First-principles data

Crystal & Symmetry & System & Method & Result \\
\hline
rhombohedral TaHf3N4 & #166 & at 1.5 gigapascals & r2SCAN meta-GGA & V/N 11.3 Å^3/atom \\
hexagonal ScIn2Sb2As & #187 & - & PBE+D3(BJ) & V/N 33.1 Å^3/atom \\
ZnCdSeTe & Pmm2 & -1% uniaxial strain along [010] & HSEsol & calculated bandgap 1.48 eV \\
ZrPtGe & F-43m & - & GGA-PBE & bulk elastic modulus 145 GPa \\
monoclinic ordered Cd0.25Mg0.75Se0.5Te0.5 & #6 & - & BLYP+D3 & calculated bandgap 1.41 eV \\
trigonal Mg6S4SeTe & #156 & - & AM05 & V/N 24.9 Å^3/atom \\
CdZnO2 & P4/mmm & - & CHGNet 0.3.0 (machine-learned potential) & V/N 12.1 Å^3/atom \\
trigonal IrCo2 & #156 & at 6 gigapascals & GGA-PBE & V/N 12.1 Å^3/atom \\